Simulation summary

MgCrGaO$_{4}$ [#74] by MACE-MPA-0 (machine-learned potential) (remark: not the ground state) -> modulus of rigidity (Hill average) 84.99 GPa, aggregate Young's modulus Y (VRH) 219.7 GPa, ν$_{VRH}$ 0.293, v$_{L}$ (polycrystal) 7.830 km/s, polycrystalline shear wave velocity 4.239 km/s, Debye temperature from elastic constants 642.5 K
Cu$_{3}$Sb (tricopper antimonide) [#221] by PET-OMat-S (machine-learned potential) -> modulus of rigidity (Hill average) 16.26 GPa, aggregate Young's modulus Y (VRH) 46.61 GPa, c$_{11}$ 151.9 GPa, c$_{12}$ 97.78 GPa, c$_{44}$ 11.42 GPa, ν$_{VRH}$ 0.433
VMoB$_{2}$ [#9] by PET-OMat-S (machine-learned potential) -> modulus of rigidity (Hill average) 198.6 GPa, aggregate Young's modulus Y (VRH) 481.8 GPa, highest phonon frequency at q = 0 for the cell used in the calculation 772.0 cm^-1, relative energy E$_{rel}$ (reference: Amm2 ordering) 11.67 meV per atom, ν$_{VRH}$ 0.213, v$_{L}$ (polycrystal) 8.722 km/s
Ir$_{7}$Cd [#225], constrained to the Ir$_{7}$Ga lattice by GGA-PBEsol -> modulus of rigidity (Hill average) 194.5 GPa, aggregate Young's modulus Y (VRH) 500.6 GPa, c$_{11}$ 567.5 GPa, c$_{12}$ 302.9 GPa, c$_{44}$ 251.9 GPa, ν$_{VRH}$ 0.287
AlB2-type BaGa$_{2}$ [#191] by MACE-MPA-0 (machine-learned potential) -> modulus of rigidity (Hill average) 22.42 GPa, aggregate Young's modulus Y (VRH) 54.34 GPa, c$_{11}$ 67.40 GPa, c$_{12}$ 14.84 GPa, c$_{13}$ 14.77 GPa, c$_{33}$ 59.87 GPa
Ga$_{6}$N$_{4}$PAs [#156] by N12 -> modulus of rigidity (Hill average) 66.20 GPa, aggregate Young's modulus Y (VRH) 168.3 GPa, c$_{11}$ 216.2 GPa, c$_{12}$ 66.42 GPa, c$_{13}$ 69.07 GPa, c$_{33}$ 269.6 GPa
InPS2Se2 [P1] by PET-OMat-S (machine-learned potential) -> modulus of rigidity (Hill average) 8.35 GPa, aggregate Young's modulus Y (VRH) 20.72 GPa, ν$_{VRH}$ 0.242, v$_{L}$ (polycrystal) 2.613 km/s, polycrystalline shear wave velocity 1.525 km/s, Debye temperature from elastic constants 165.1 K
FrKNaBi [#164] by GGA-PBEsol -> modulus of rigidity (Hill average) 6.63 GPa, aggregate Young's modulus Y (VRH) 16.40 GPa, c$_{11}$ 24.34 GPa, c$_{12}$ 8.03 GPa, c$_{13}$ 6.79 GPa, c$_{33}$ 10.40 GPa
NaVO$_{2}$ [#13] by SevenNet-0 (machine-learned potential) -> modulus of rigidity (Hill average) 50.10 GPa, aggregate Young's modulus Y (VRH) 128.9 GPa, highest phonon frequency at q = 0 for the cell used in the calculation 569.8 cm^-1, ν$_{VRH}$ 0.286, v$_{L}$ (polycrystal) 6.496 km/s, polycrystalline shear wave velocity 3.556 km/s
MnPt$_{4}$Ni$_{5}$ [#83] by SevenNet-0 (machine-learned potential) -> modulus of rigidity (Hill average) 64.03 GPa, aggregate Young's modulus Y (VRH) 173.2 GPa, c$_{11}$ 260.3 GPa, c$_{12}$ 144.4 GPa, c$_{13}$ 170.5 GPa, c$_{33}$ 277.2 GPa
IrNi$_{11}$ [#189] by SevenNet-l3i5 (machine-learned potential) -> modulus of rigidity (Hill average) 81.19 GPa, aggregate Young's modulus Y (VRH) 218.6 GPa, c$_{11}$ 356.2 GPa, c$_{12}$ 198.1 GPa, c$_{13}$ 156.1 GPa, c$_{33}$ 403.1 GPa
Ti$_{6}$CuGa$_{2}$ [#189] by MACE-MPA-0 (machine-learned potential) -> modulus of rigidity (Hill average) 40.47 GPa, aggregate Young's modulus Y (VRH) 108.3 GPa, c$_{11}$ 171.3 GPa, c$_{12}$ 93.38 GPa, c$_{13}$ 93.19 GPa, c$_{33}$ 119.9 GPa
BaTiSe3 [I4/mcm] by PET-MAD-S 1.6 (machine-learned potential) -> modulus of rigidity (Hill average) 28.58 GPa, aggregate Young's modulus Y (VRH) 74.50 GPa, c$_{11}$ 99.47 GPa, c$_{12}$ 34.20 GPa, c$_{13}$ 49.55 GPa, c$_{33}$ 106.1 GPa
Nb6Mo [C2/m] by PET-OMat-S (machine-learned potential) -> modulus of rigidity (Hill average) 14.12 GPa, aggregate Young's modulus Y (VRH) 41.29 GPa, ν$_{VRH}$ 0.462, v$_{L}$ (polycrystal) 4.787 km/s, polycrystalline shear wave velocity 1.277 km/s, Debye temperature from elastic constants 165.8 K
HfAl$_{2}$F$_{8}$ [#12], constrained to the HfGa$_{2}$F$_{8}$ lattice by r2SCAN meta-GGA -> modulus of rigidity (Hill average) 30.30 GPa, aggregate Young's modulus Y (VRH) 74.08 GPa, ν$_{VRH}$ 0.223, v$_{L}$ (polycrystal) 4.502 km/s, polycrystalline shear wave velocity 2.689 km/s
Cs2BaZn2Te4 [C2/m] by SevenNet-0+D3(BJ) (machine-learned potential) -> modulus of rigidity (Hill average) 7.31 GPa, aggregate Young's modulus Y (VRH) 18.88 GPa, ν$_{VRH}$ 0.292, v$_{L}$ (polycrystal) 2.212 km/s, polycrystalline shear wave velocity 1.198 km/s, Debye temperature from elastic constants 118.5 K
Sc$_{5}$Sb$_{4}$Se [#87] by PET-OMat-S (machine-learned potential) -> modulus of rigidity (Hill average) 35.96 GPa, aggregate Young's modulus Y (VRH) 91.56 GPa, c$_{11}$ 139.1 GPa, c$_{12}$ 39.50 GPa, c$_{13}$ 23.51 GPa, c$_{33}$ 154.2 GPa
Hf$_{4}$ZnGaN$_{2}$ [#187] by PET-OMAD-S (machine-learned potential) -> modulus of rigidity (Hill average) 80.84 GPa, aggregate Young's modulus Y (VRH) 205.7 GPa, c$_{11}$ 254.8 GPa, c$_{12}$ 97.81 GPa, c$_{13}$ 104.0 GPa, c$_{33}$ 233.1 GPa
MnCoHfSi2 [I-4m2] by MACE-MPA-0 (machine-learned potential) (remark: doubtful: it relaxed to a cell whose proportions differ from the given one's by over 8%) -> modulus of rigidity (Hill average) 82.98 GPa, aggregate Young's modulus Y (VRH) 213.1 GPa, c$_{11}$ 236.1 GPa, c$_{12}$ 116.0 GPa, c$_{13}$ 131.6 GPa, c$_{33}$ 250.5 GPa
Cd$_{3}$Zn$_{4}$S$_{5}$Se$_{2}$ [#160] by MACE-MPA-0 (machine-learned potential) -> modulus of rigidity (Hill average) 19.14 GPa, aggregate Young's modulus Y (VRH) 51.24 GPa, c$_{11}$ 78.37 GPa, c$_{12}$ 39.38 GPa, c$_{13}$ 34.21 GPa, c$_{33}$ 107.0 GPa
Zr$_{10}$PdPt [#12] by EAM (force field) -> modulus of rigidity (Hill average) 24.23 GPa, aggregate Young's modulus Y (VRH) 67.84 GPa, ν$_{VRH}$ 0.400, v$_{L}$ (polycrystal) 4.378 km/s, polycrystalline shear wave velocity 1.787 km/s, Debye temperature from elastic constants 214.5 K
BeCdSi$_{2}$As$_{4}$ [#82] by MACE-MPA-0 (machine-learned potential) -> modulus of rigidity (Hill average) 30.17 GPa, aggregate Young's modulus Y (VRH) 79.20 GPa, c$_{11}$ 102.0 GPa, c$_{12}$ 56.35 GPa, c$_{13}$ 55.75 GPa, c$_{33}$ 95.11 GPa
NbPt$_{5}$Zn$_{2}$ [#139] by PET-OMAD-S (machine-learned potential) -> modulus of rigidity (Hill average) 90.66 GPa, aggregate Young's modulus Y (VRH) 238.0 GPa, c$_{11}$ 317.8 GPa, c$_{12}$ 164.6 GPa, c$_{13}$ 166.4 GPa, c$_{33}$ 280.4 GPa
Mg8Pt4Pd2ZnAu [P2/m] by PET-MAD-S 1.6 (machine-learned potential) -> modulus of rigidity (Hill average) 24.54 GPa, aggregate Young's modulus Y (VRH) 67.80 GPa, ν$_{VRH}$ 0.382, v$_{L}$ (polycrystal) 3.686 km/s, polycrystalline shear wave velocity 1.613 km/s, Debye temperature from elastic constants 215.4 K